Relaxed structures from a DFT study of interstitial Mo in Al2O3 (R-3c)

They can include metastable forms and reference structures, such as a clean host or a free molecule. Learned potentials proposed many of the starting structures, and made any amorphous part.

A periodic cell (Al76MoO114, charge +5, net moment 1 μB), relaxed in HSE06:
191
Lattice="4.7596 10.9917 -4.3321 7.1393 -9.6178 -4.3321 -11.8989 -1.374 -4.3321" pbc="T T T"
Al 0.031 -0.026 -11.041
Al 0.005 -2.763 -10.575
Al 2.384 1.386 -10.579
Al -2.38 1.374 -10.314
O -3.104 -2.87 -9.755
O 4.026 -1.257 -9.757
O 1.465 0.004 -9.753
O 4.049 1.27 -9.767
O 1.658 2.869 -9.755
O -3.116 5.389 -9.753
O -3.106 -5.396 -9.744
O -0.923 -4.127 -9.737
O 1.649 -2.856 -9.746
O -0.714 -1.27 -9.746
O -3.315 -0.019 -9.708
O 6.194 -0.03 -9.734
O -0.706 1.261 -9.708
O -3.119 2.88 -9.708
O -0.923 4.139 -9.746
Al -4.743 -5.471 -8.893
Al -0.002 -5.483 -8.908
Al -2.367 -1.411 -8.911
Al 2.387 -1.373 -8.916
Al 7.118 -1.391 -8.885
Al 4.73 2.75 -8.893
Al -4.798 2.755 -8.911
Al 0.026 2.778 -8.911
Al -2.384 6.875 -8.916
Al -2.375 -4.127 -8.413
Al 2.367 -4.095 -8.435
Al -4.785 -0.03 -8.417
Al 0.039 -0.007 -8.417
Al 4.748 0.004 -8.42
Al 9.519 2.748 -8.412
Al 2.382 4.129 -8.413
Al -2.393 4.159 -8.417
Al -4.757 8.231 -8.42
Al -4.69 -8.177 -8.336
Al 9.542 -0.093 -8.336
O -3.864 -9.623 -7.595
O -1.663 -8.355 -7.587
O 0.692 -6.753 -7.594
O -4.008 -6.724 -7.572
O -6.208 -5.505 -7.603
O -1.456 -5.489 -7.572
O 3.358 -5.516 -7.558
O 5.497 -4.258 -7.591
O -4.029 -4.23 -7.582
O 0.744 -4.245 -7.561
O -6.415 -2.638 -7.591
O -1.644 -2.641 -7.576
O 3.12 -2.64 -7.584
O 7.874 -2.626 -7.587
O -3.837 -1.391 -7.582
O 0.934 -1.375 -7.574
O 5.693 -1.362 -7.585
O 10.459 -1.411 -7.572
O -6.417 -0.121 -7.574
O -1.641 -0.132 -7.62
O 3.112 -0.115 -7.591
O 7.877 -0.085 -7.595
O -4.054 1.487 -7.62
O 0.743 1.494 -7.582
O 5.492 1.498 -7.603
O -6.225 2.744 -7.576
O 3.298 2.748 -7.582
O -1.445 2.767 -7.621
O -4.045 4.018 -7.582
O 0.729 4.019 -7.576
O 5.447 4.013 -7.572
O -6.408 5.604 -7.582
O -1.656 5.618 -7.574
O 3.102 5.606 -7.572
O -3.836 6.875 -7.591
O 0.924 6.889 -7.561
O -6.423 8.129 -7.603
O -1.653 8.144 -7.584
O -4.046 9.733 -7.585
O -6.35 -8.34 -7.501
O 10.23 1.426 -7.501
O 8.018 2.793 -7.501
Al -2.38 1.374 -7.014
Al 2.236 -6.741 -6.755
Al -4.77 -2.76 -6.753
Al 2.395 1.371 -6.753
Al -4.765 5.511 -6.753
Al -2.364 -6.86 -6.722
Al -7.133 -6.83 -6.709
Al 9.519 -2.766 -6.722
Al 0.012 -2.745 -6.749
Al 4.761 -2.687 -6.747
Al -7.144 1.362 -6.75
Al 7.101 1.36 -6.709
Al -0.008 5.506 -6.75
Al 4.743 5.505 -6.722
Al -2.433 9.589 -6.747
Al -7.155 -1.383 -6.274
Al -2.386 -1.414 -6.287
Al 2.396 -1.383 -6.274
Al -4.791 2.774 -6.287
Al 0.038 2.762 -6.287
Al -2.38 6.889 -6.274
Al 2.197 -9.678 -6.242
Al -4.749 -5.484 -6.243
Al -0.051 -5.464 -6.249
Al 4.799 -5.307 -6.242
Al 7.148 -1.383 -6.247
Al -9.466 2.777 -6.249
Al 4.744 2.751 -6.243
Al 2.378 6.81 -6.249
Al 7.127 6.868 -6.247
O -3.169 0.097 -5.495
O -0.879 1.329 -5.495
O -3.091 2.696 -5.495
O 3.961 -9.591 -5.399
O 6.325 -8.262 -5.399
O 1.697 -8.093 -5.438
O -0.913 -6.862 -5.412
O 3.992 -6.879 -5.399
O 6.421 -5.666 -5.438
O -3.104 -5.606 -5.405
O 1.676 -5.612 -5.406
O -5.49 -4.014 -5.414
O -0.733 -3.995 -5.411
O 4.016 -3.976 -5.402
O -8.064 -2.754 -5.425
O 6.215 -2.767 -5.435
O -3.311 -2.739 -5.393
O 1.451 -2.737 -5.41
O -10.211 -1.49 -5.402
O -5.511 -1.52 -5.425
O -0.747 -1.465 -5.402
O 4.037 -1.484 -5.425
O -7.856 0.112 -5.41
O 1.692 0.109 -5.425
O 6.41 0.103 -5.421
O -10.458 1.355 -5.406
O -5.655 1.38 -5.402
O 3.841 1.374 -5.414
O -7.853 2.632 -5.411
O 1.647 2.624 -5.393
O 6.396 2.628 -5.414
O -5.476 4.237 -5.393
O -0.737 4.207 -5.402
O 4.027 4.237 -5.405
O -3.32 5.533 -5.425
O 1.446 5.484 -5.411
O 6.206 5.497 -5.423
O -0.735 6.748 -5.41
O 4.02 6.762 -5.412
O 1.642 8.38 -5.406
O 6.395 8.367 -5.435
O 3.781 9.638 -5.438
Al -4.829 -0.066 -4.66
Al 0.092 -0.027 -4.66
Al -2.403 4.215 -4.66
Al -2.39 -4.13 -4.576
Al 2.375 -4.095 -4.553
Al -9.493 -0.01 -4.553
Al 4.757 -0.007 -4.584
Al -2.38 1.374 -4.584
Al 2.392 4.118 -4.576
Al 4.773 8.217 -4.561
Al -4.776 -2.773 -4.103
Al 0.005 -2.775 -4.111
Al 4.769 -2.74 -4.088
Al -7.165 1.384 -4.111
Al 2.409 1.372 -4.103
Al 0.021 5.514 -4.111
Al 4.752 5.495 -4.081
Al 2.287 -6.843 -4.004
O 3.127 -5.405 -3.262
O 0.928 -4.132 -3.254
O -1.636 -2.894 -3.262
O 3.113 -2.875 -3.253
O 0.704 -1.258 -3.259
O -6.201 0.02 -3.259
O -1.612 0.009 -3.266
O 3.293 -0.008 -3.252
O -3.946 1.392 -3.266
O -1.581 2.721 -3.266
O 0.945 4.152 -3.262
O -4.041 -1.203 -3.226
O 0.683 1.224 -3.226
O 3.091 2.852 -3.229
O 3.113 5.379 -3.24
Al -2.419 -1.562 -2.422
Al 2.431 -1.405 -2.415
Al 0.183 2.808 -2.423
Mo -2.38 1.374 -2.166
Al 0.143 -0.128 -1.91

A periodic cell (Al76MoO114, charge +4, net moment 2 μB), relaxed in HSE06:
191
Lattice="4.7596 10.9917 -4.3321 7.1393 -9.6178 -4.3321 -11.8989 -1.374 -4.3321" pbc="T T T"
Al 0.028 -0.023 -11.044
Al 0.004 -2.761 -10.58
Al 2.384 1.383 -10.582
Al -2.38 1.373 -10.336
O -3.106 -2.871 -9.755
O 4.027 -1.259 -9.754
O 1.465 0.002 -9.752
O 4.046 1.268 -9.763
O 1.657 2.867 -9.755
O -3.108 -5.395 -9.746
O -0.924 -4.127 -9.742
O 1.65 -2.858 -9.747
O -0.715 -1.271 -9.746
O -3.315 -0.019 -9.708
O 6.198 -0.028 -9.735
O -0.707 1.261 -9.708
O -3.118 2.879 -9.707
O -0.922 4.139 -9.746
O -3.113 5.39 -9.75
Al -4.748 -5.479 -8.897
Al -0.002 -5.485 -8.908
Al -2.368 -1.41 -8.912
Al 2.386 -1.375 -8.912
Al 7.125 -1.39 -8.889
Al 4.739 2.75 -8.896
Al -4.796 2.754 -8.912
Al 0.024 2.776 -8.912
Al -2.382 6.877 -8.912
Al -4.705 -8.195 -8.356
Al -2.378 -4.129 -8.417
Al 2.369 -4.101 -8.432
Al 9.537 -0.073 -8.362
Al -4.784 -0.029 -8.418
Al 0.036 -0.006 -8.418
Al 4.749 0.002 -8.419
Al 2.385 4.126 -8.417
Al -2.392 4.157 -8.417
Al -4.758 8.232 -8.421
O -3.858 -9.623 -7.59
O -1.661 -8.356 -7.587
O 0.697 -6.752 -7.59
O -4.015 -6.735 -7.577
O -6.211 -5.504 -7.6
O -1.458 -5.492 -7.575
O 3.34 -5.503 -7.565
O 5.493 -4.25 -7.582
O -4.03 -4.233 -7.582
O 0.738 -4.241 -7.569
O -6.414 -2.637 -7.588
O -1.646 -2.643 -7.58
O 3.116 -2.637 -7.584
O 7.873 -2.628 -7.587
O -3.838 -1.392 -7.584
O 0.932 -1.375 -7.576
O 5.691 -1.365 -7.584
O 10.453 -1.401 -7.576
O -6.417 -0.12 -7.574
O -1.642 -0.132 -7.622
O 3.111 -0.114 -7.588
O 7.875 -0.093 -7.59
O -4.052 1.487 -7.621
O 0.744 1.495 -7.585
O 5.491 1.493 -7.599
O -6.225 2.745 -7.578
O 3.301 2.747 -7.583
O -1.445 2.766 -7.621
O -4.045 4.018 -7.583
O 0.731 4.018 -7.578
O 5.463 4.012 -7.578
O -6.41 5.605 -7.582
O -1.654 5.618 -7.575
O 3.104 5.603 -7.575
O -3.835 6.874 -7.588
O 0.924 6.885 -7.567
O -6.42 8.13 -7.598
O -1.651 8.142 -7.583
O -4.043 9.732 -7.586
O -6.358 -8.342 -7.496
O 10.23 1.436 -7.498
O 8.021 2.79 -7.493
Al -2.38 1.374 -6.994
Al -2.369 -6.863 -6.728
Al -7.135 -6.832 -6.71
Al 2.257 -6.757 -6.745
Al -4.768 -2.759 -6.75
Al 9.52 -2.762 -6.728
Al 0.01 -2.746 -6.749
Al 4.759 -2.698 -6.746
Al -7.143 1.364 -6.748
Al 2.392 1.372 -6.749
Al 7.105 1.359 -6.711
Al -4.764 5.508 -6.749
Al -0.006 5.504 -6.748
Al 4.749 5.5 -6.729
Al -2.425 9.594 -6.746
Al -0.045 -5.469 -6.252
Al -7.151 -1.381 -6.27
Al -2.384 -1.412 -6.287
Al 2.391 -1.379 -6.268
Al -9.475 2.772 -6.251
Al -4.787 2.771 -6.285
Al 0.034 2.762 -6.286
Al 2.38 6.82 -6.251
Al -2.38 6.883 -6.269
Al 2.226 -9.676 -6.238
Al -4.751 -5.485 -6.247
Al 4.78 -5.337 -6.234
Al 7.145 -1.383 -6.25
Al 4.747 2.749 -6.248
Al 7.129 6.868 -6.248
O -3.161 0.098 -5.501
O -0.882 1.331 -5.504
O -3.091 2.685 -5.499
O 3.981 -9.641 -5.373
O 6.353 -8.254 -5.378
O 1.687 -8.106 -5.434
O -0.916 -6.865 -5.414
O 3.925 -6.832 -5.372
O 6.417 -5.662 -5.435
O -3.105 -5.607 -5.409
O 1.658 -5.604 -5.409
O -5.489 -4.011 -5.415
O -0.734 -3.999 -5.414
O 4.016 -3.973 -5.403
O -8.061 -2.753 -5.422
O 6.215 -2.764 -5.43
O -3.309 -2.74 -5.397
O 1.452 -2.74 -5.412
O -10.216 -1.492 -5.407
O -5.505 -1.509 -5.42
O -0.741 -1.475 -5.412
O 4.035 -1.482 -5.423
O -7.858 0.112 -5.41
O 1.677 0.109 -5.419
O 6.409 0.103 -5.419
O -10.458 1.357 -5.412
O -5.661 1.379 -5.408
O 3.838 1.374 -5.415
O -7.856 2.633 -5.412
O 1.648 2.628 -5.398
O 6.395 2.626 -5.412
O -5.479 4.236 -5.399
O -0.736 4.214 -5.407
O 4.029 4.235 -5.409
O -3.314 5.522 -5.421
O 1.448 5.487 -5.413
O 6.207 5.496 -5.421
O -0.734 6.75 -5.41
O 4.023 6.759 -5.413
O 1.646 8.372 -5.415
O 6.401 8.362 -5.428
O 3.799 9.625 -5.432
Al -2.388 -4.131 -4.576
Al 2.374 -4.097 -4.555
Al -9.498 -0.01 -4.558
Al -4.814 -0.05 -4.642
Al 0.065 -0.027 -4.632
Al 4.755 -0.005 -4.581
Al -2.371 1.367 -4.563
Al 2.391 4.119 -4.578
Al -2.398 4.195 -4.635
Al 4.77 8.222 -4.565
Al 4.751 -8.237 -4.102
Al -4.771 -2.765 -4.1
Al 0.006 -2.773 -4.11
Al 4.767 -2.739 -4.089
Al -7.16 1.383 -4.107
Al 2.4 1.371 -4.101
Al 0.014 5.512 -4.108
Al 4.753 5.496 -4.085
Al 2.314 -6.843 -4.033
O 3.12 -5.395 -3.253
O 0.927 -4.13 -3.253
O -1.636 -2.897 -3.262
O 3.114 -2.871 -3.251
O 0.722 -1.266 -3.256
O -6.201 0.016 -3.253
O -1.546 -0.038 -3.293
O 3.296 -0.005 -3.251
O -3.974 1.384 -3.287
O -1.601 2.771 -3.293
O 0.942 4.15 -3.262
O -4.037 -1.208 -3.23
O 0.692 1.236 -3.231
O 3.094 2.854 -3.234
O 3.112 5.38 -3.243
Al -2.401 -1.533 -2.431
Al 2.425 -1.401 -2.413
Al 0.154 2.806 -2.427
Mo -2.38 1.374 -2.167
Al 0.122 -0.113 -1.92

A periodic cell (Al76MoO114, charge +3, net moment 3 μB), relaxed in HSE06:
191
Lattice="4.7596 10.9917 -4.3321 7.1393 -9.6178 -4.3321 -11.8989 -1.374 -4.3321" pbc="T T T"
Al 0.027 -0.02 -11.045
Al 0.004 -2.758 -10.584
Al 2.384 1.381 -10.583
Al -2.38 1.374 -10.357
O -3.106 -2.869 -9.753
O 4.025 -1.262 -9.752
O 4.04 1.266 -9.756
O 1.657 2.866 -9.753
O -3.108 -5.39 -9.747
O -0.924 -4.124 -9.745
O 1.651 -2.86 -9.748
O -0.714 -1.271 -9.744
O -3.314 -0.017 -9.708
O 1.465 0 -9.748
O 6.195 -0.027 -9.739
O -0.708 1.26 -9.708
O -3.117 2.878 -9.708
O -0.922 4.139 -9.745
O -3.113 5.39 -9.748
Al -4.751 -5.485 -8.899
Al -0.004 -5.487 -8.908
Al -2.368 -1.407 -8.912
Al 2.385 -1.378 -8.909
Al 7.126 -1.388 -8.892
Al 4.745 2.75 -8.899
Al -4.794 2.754 -8.912
Al 0.022 2.774 -8.912
Al -2.379 6.877 -8.909
Al -4.716 -8.214 -8.383
Al -2.38 -4.129 -8.42
Al 2.374 -4.109 -8.43
Al 9.523 -0.053 -8.383
Al -4.782 -0.027 -8.418
Al 0.034 -0.006 -8.418
Al 4.75 0.002 -8.421
Al 2.386 4.125 -8.42
Al -2.392 4.154 -8.418
Al -4.756 8.234 -8.421
O -3.846 -9.621 -7.58
O -1.658 -8.356 -7.586
O 0.695 -6.753 -7.591
O -4.021 -6.745 -7.581
O -6.213 -5.501 -7.595
O -1.46 -5.491 -7.577
O 3.334 -5.509 -7.567
O -4.031 -4.234 -7.582
O 0.736 -4.24 -7.573
O 5.492 -4.236 -7.581
O -6.414 -2.636 -7.585
O -1.647 -2.643 -7.581
O 3.113 -2.638 -7.582
O 7.871 -2.63 -7.586
O -3.837 -1.392 -7.585
O 0.931 -1.376 -7.576
O 5.687 -1.366 -7.583
O 10.448 -1.39 -7.581
O -6.417 -0.119 -7.576
O -1.642 -0.131 -7.621
O 3.11 -0.115 -7.585
O 7.87 -0.102 -7.58
O -4.051 1.487 -7.621
O 0.744 1.494 -7.585
O 5.491 1.492 -7.595
O -6.225 2.748 -7.581
O 3.303 2.748 -7.582
O -1.446 2.765 -7.621
O -4.046 4.019 -7.585
O 0.732 4.017 -7.581
O 5.471 4.012 -7.581
O -6.411 5.608 -7.582
O -1.654 5.616 -7.576
O 3.106 5.603 -7.577
O -3.836 6.872 -7.585
O 0.924 6.879 -7.573
O -6.417 8.131 -7.595
O -1.652 8.137 -7.582
O -4.04 9.73 -7.583
O -6.363 -8.346 -7.492
O 10.232 1.44 -7.492
O 8.03 2.784 -7.492
Al -2.38 1.374 -6.972
Al 2.272 -6.788 -6.756
Al -2.373 -6.865 -6.733
Al -7.136 -6.837 -6.713
Al -4.766 -2.757 -6.745
Al 9.52 -2.756 -6.733
Al 0.008 -2.748 -6.746
Al 4.759 -2.705 -6.744
Al -7.143 1.366 -6.746
Al 2.39 1.372 -6.745
Al 7.109 1.36 -6.713
Al -4.764 5.506 -6.745
Al -0.004 5.503 -6.746
Al 4.752 5.499 -6.733
Al -2.417 9.596 -6.744
Al -4.753 -5.488 -6.252
Al -0.037 -5.475 -6.253
Al -7.146 -1.379 -6.264
Al -2.383 -1.407 -6.284
Al 2.387 -1.377 -6.264
Al 7.144 -1.381 -6.251
Al 4.749 2.749 -6.252
Al -9.482 2.769 -6.253
Al -4.787 2.767 -6.284
Al 0.03 2.762 -6.284
Al 2.38 6.827 -6.253
Al -2.381 6.878 -6.264
Al 7.131 6.869 -6.251
Al 2.255 -9.67 -6.241
Al 4.777 -5.362 -6.241
O -3.156 0.102 -5.505
O -0.891 1.338 -5.505
O -3.093 2.682 -5.505
O 1.678 -8.111 -5.43
O -0.918 -6.867 -5.415
O -3.106 -5.608 -5.413
O 1.655 -5.606 -5.417
O 6.415 -5.641 -5.43
O -5.488 -4.01 -5.415
O -0.733 -4.002 -5.414
O 4.019 -3.978 -5.406
O -8.059 -2.753 -5.42
O 6.216 -2.757 -5.424
O -3.306 -2.743 -5.402
O 1.453 -2.742 -5.412
O -10.214 -1.492 -5.406
O -5.499 -1.499 -5.416
O -0.736 -1.48 -5.417
O 4.033 -1.481 -5.42
O -7.861 0.112 -5.412
O 1.668 0.11 -5.416
O 6.407 0.105 -5.416
O -10.441 1.37 -5.417
O -5.673 1.377 -5.417
O 3.837 1.374 -5.415
O -7.859 2.635 -5.414
O 1.648 2.63 -5.402
O 6.395 2.627 -5.412
O -5.482 4.234 -5.402
O -0.73 4.224 -5.417
O 4.03 4.236 -5.413
O -3.309 5.511 -5.416
O 1.452 5.488 -5.414
O 6.208 5.498 -5.421
O -0.732 6.752 -5.412
O 4.026 6.76 -5.415
O 1.647 8.357 -5.417
O 6.403 8.361 -5.424
O 3.806 9.63 -5.43
O 3.958 -9.7 -5.349
O 6.421 -8.21 -5.349
O 3.899 -6.822 -5.349
Al -2.386 -4.13 -4.576
Al 2.375 -4.104 -4.56
Al -9.501 -0.005 -4.56
Al -4.803 -0.03 -4.614
Al 0.048 -0.023 -4.614
Al 4.753 -0.003 -4.577
Al 2.39 4.12 -4.576
Al -2.384 4.175 -4.614
Al 4.765 8.231 -4.567
Al -2.38 1.374 -4.538
Al 4.759 -8.244 -4.127
Al 2.332 -6.847 -4.051
Al -4.768 -2.759 -4.098
Al 0.005 -2.767 -4.105
Al 4.766 -2.74 -4.089
Al -7.158 1.379 -4.105
Al 2.394 1.372 -4.098
Al 0.013 5.509 -4.105
Al 4.754 5.5 -4.088
O 0.926 -4.128 -3.253
O -1.639 -2.892 -3.259
O 3.113 -2.868 -3.251
O -1.52 -0.048 -3.316
O 3.298 -0.003 -3.25
O -4.041 1.34 -3.316
O -1.578 2.83 -3.316
O 0.944 4.148 -3.259
O 3.116 -5.39 -3.248
O 0.725 -1.265 -3.248
O -4.036 -1.229 -3.235
O -6.217 0.004 -3.248
O 0.702 1.241 -3.235
O 3.1 2.856 -3.241
O 3.114 5.384 -3.245
Al -2.397 -1.508 -2.424
Al 2.417 -1.395 -2.412
Al 0.124 2.8 -2.424
Mo -2.38 1.374 -2.166
Al 0.107 -0.082 -1.909

A periodic cell (Al76MoO114, charge +2, net moment 2 μB), relaxed in HSE06:
191
Lattice="4.7596 10.9917 -4.3321 7.1393 -9.6178 -4.3321 -11.8989 -1.374 -4.3321" pbc="T T T"
Al 0.023 -0.015 -11.056
Al 0.002 -2.755 -10.585
Al 2.381 1.381 -10.587
Al -2.38 1.374 -10.407
O 4.022 -1.265 -9.754
O 4.03 1.263 -9.75
O -3.104 -5.382 -9.744
O -0.923 -4.121 -9.742
O -3.106 -2.864 -9.749
O 1.65 -2.859 -9.749
O -0.72 -1.265 -9.747
O -3.309 -0.012 -9.72
O 1.46 0.002 -9.748
O 6.19 -0.024 -9.746
O -0.715 1.262 -9.72
O -3.116 2.871 -9.72
O 1.653 2.863 -9.749
O -0.924 4.131 -9.747
O -3.111 5.385 -9.748
Al -4.751 -5.483 -8.898
Al -0.002 -5.486 -8.904
Al -2.371 -1.399 -8.908
Al 2.382 -1.376 -8.909
Al 7.126 -1.385 -8.899
Al 4.744 2.749 -8.898
Al -4.785 2.752 -8.908
Al 0.017 2.768 -8.908
Al -2.38 6.873 -8.909
Al -4.715 -8.216 -8.402
Al -2.38 -4.125 -8.42
Al 2.373 -4.108 -8.431
Al 9.521 -0.052 -8.402
Al -4.776 -0.02 -8.421
Al 0.026 -0.005 -8.421
Al 4.75 0.003 -8.425
Al -2.389 4.146 -8.421
Al 2.382 4.123 -8.42
Al -4.758 8.234 -8.425
O -3.842 -9.618 -7.58
O -1.656 -8.356 -7.581
O -4.021 -6.747 -7.575
O 0.694 -6.747 -7.583
O -6.214 -5.497 -7.588
O -1.465 -5.49 -7.575
O 3.318 -5.49 -7.591
O -4.03 -4.233 -7.581
O 0.729 -4.233 -7.579
O 5.49 -4.201 -7.584
O -6.41 -2.635 -7.587
O -1.648 -2.638 -7.581
O 3.109 -2.631 -7.585
O 7.87 -2.631 -7.581
O -3.835 -1.383 -7.582
O 0.927 -1.374 -7.58
O 5.686 -1.361 -7.584
O 10.446 -1.388 -7.575
O -6.413 -0.116 -7.58
O -1.644 -0.124 -7.61
O 3.108 -0.112 -7.587
O 7.87 -0.108 -7.58
O -4.045 1.485 -7.61
O 0.735 1.492 -7.582
O 5.487 1.489 -7.588
O -6.22 2.746 -7.581
O 3.301 2.748 -7.581
O -1.451 2.76 -7.61
O -4.04 4.013 -7.582
O 0.728 4.013 -7.581
O 5.474 4.013 -7.574
O -6.41 5.606 -7.581
O -1.653 5.611 -7.58
O 3.106 5.598 -7.575
O -3.837 6.869 -7.587
O 0.921 6.87 -7.579
O -6.413 8.13 -7.588
O -1.655 8.13 -7.585
O -4.044 9.726 -7.584
O -6.376 -8.349 -7.525
O 10.236 1.452 -7.525
O 8.039 2.775 -7.525
Al -2.38 1.374 -6.922
Al -2.376 -6.867 -6.732
Al -7.139 -6.842 -6.724
Al 2.29 -6.785 -6.739
Al -4.765 -2.753 -6.745
Al 9.52 -2.753 -6.732
Al 0.007 -2.746 -6.743
Al 4.757 -2.703 -6.744
Al -7.141 1.367 -6.743
Al 2.387 1.372 -6.745
Al 7.115 1.361 -6.724
Al -4.762 5.503 -6.745
Al -0.005 5.501 -6.743
Al 4.755 5.497 -6.732
Al -2.417 9.593 -6.744
Al 2.262 -9.653 -6.258
Al -4.755 -5.491 -6.253
Al -0.04 -5.476 -6.253
Al 4.788 -5.376 -6.258
Al -7.143 -1.377 -6.265
Al -2.381 -1.402 -6.273
Al 2.384 -1.376 -6.265
Al 7.144 -1.379 -6.254
Al 4.752 2.749 -6.253
Al -9.482 2.772 -6.253
Al -4.783 2.762 -6.273
Al 0.024 2.761 -6.273
Al 2.382 6.825 -6.253
Al -2.38 6.874 -6.265
Al 7.133 6.868 -6.254
O -3.143 0.105 -5.473
O -0.9 1.347 -5.473
O -3.097 2.669 -5.473
O 3.944 -9.801 -5.4
O 6.516 -8.172 -5.401
O 1.654 -8.116 -5.406
O -0.927 -6.867 -5.412
O 3.819 -6.759 -5.401
O -3.109 -5.609 -5.41
O 1.624 -5.59 -5.413
O 6.424 -5.619 -5.406
O -5.489 -4.011 -5.417
O -0.738 -4 -5.413
O 4.024 -3.975 -5.414
O -8.055 -2.755 -5.422
O -3.305 -2.747 -5.41
O 1.454 -2.744 -5.416
O 6.218 -2.748 -5.418
O -10.214 -1.498 -5.414
O -5.498 -1.497 -5.423
O -0.731 -1.482 -5.418
O 4.033 -1.477 -5.422
O -7.863 0.112 -5.416
O 1.666 0.109 -5.423
O 6.411 0.108 -5.416
O -10.412 1.388 -5.413
O -5.678 1.374 -5.418
O 3.838 1.374 -5.416
O -7.855 2.639 -5.413
O 1.652 2.633 -5.41
O 6.404 2.63 -5.415
O -5.486 4.236 -5.41
O -0.731 4.23 -5.418
O 4.032 4.234 -5.41
O -3.307 5.51 -5.423
O 1.454 5.483 -5.413
O 6.213 5.496 -5.417
O -0.731 6.753 -5.416
O 4.031 6.753 -5.412
O 1.649 8.323 -5.413
O 6.41 8.354 -5.418
O 3.821 9.612 -5.406
Al -2.388 -4.128 -4.572
Al 2.377 -4.105 -4.567
Al -9.503 -0.006 -4.567
Al -4.804 -0.028 -4.595
Al 0.046 -0.024 -4.595
Al 4.757 -0.002 -4.577
Al 2.389 4.118 -4.572
Al -2.382 4.174 -4.595
Al 4.766 8.229 -4.566
Al -2.38 1.374 -4.462
Al 4.759 -8.244 -4.203
Al 2.333 -6.846 -4.07
Al -4.769 -2.761 -4.099
Al 0.003 -2.765 -4.098
Al 4.767 -2.742 -4.093
Al -7.155 1.38 -4.098
Al 2.396 1.372 -4.099
Al 0.013 5.507 -4.098
Al 4.757 5.497 -4.088
O -1.644 -2.895 -3.251
O 3.118 -2.87 -3.252
O -4.044 -1.252 -3.259
O 0.756 -1.281 -3.252
O -1.439 -0.111 -3.265
O -6.246 -0.015 -3.252
O 3.306 -0.003 -3.253
O 0.726 1.245 -3.259
O -4.136 1.302 -3.265
O -1.564 2.931 -3.265
O 0.95 4.146 -3.251
O 3.111 -5.388 -3.248
O 0.926 -4.126 -3.249
O 3.109 2.858 -3.247
O 3.118 5.387 -3.243
Al -2.408 -1.494 -2.407
Al 2.42 -1.394 -2.412
Al 0.118 2.783 -2.407
Mo -2.38 1.374 -2.167
Al 0.09 -0.085 -1.926
